Calculated properties

Crystal & System & Functional & Remark & Result \\
\hline
the reaction CH3N(CH2)NH2* → CH3N(CH)NH2* + H* on Ru(0001) & - & r²SCAN+rVV10//rev-vdW-DF2 & not checked against measurements & reaction energy (each species adsorbed separately) -0.19 eV \\
clean Mo(110) & reaction [C4H9S]* + MoOF4 → F* + [C4H9S]MoOF3* at a full inhibitor layer of butanethiol (bound by BuSH → C4H9S* + ½ H2; 5.9 per nm²), 1.54 nm² cell & optB88-vdW//r²SCAN+rVV10 & not checked against measurements & reaction energy (from the separated reactants to the adsorbed products) -0.34 eV; reaction energy (from the separated reactants to the separated products) 1.96 eV \\